{"formula": "BaBS3", "sg": "P2_1/c", "xc": "G0W0 with spin-orbit coupling", "calculated band gap [eV]": 4.50}
{"formula": "bismuth magnesium titanate", "sg": "P2_1/c", "xc": "r2SCAN+rVV10", "calculated band gap [eV]": 2.54}
{"formula": "Ag2MgGeTe4", "sg": "I-4", "xc": "HSE06", "calculated band gap [eV]": 1.11}
{"formula": "ZnAlAsSe", "sg": "R3m", "xc": "r2SCAN", "calculated band gap [eV]": 1.99}